* PtTeO4 (#82): DFT (r2SCAN) average volume per atom 14.9 Å3/atom
* Ba2PI (#164): PET-OMat-S (machine-learned potential) average volume per atom 41.2 Å3/atom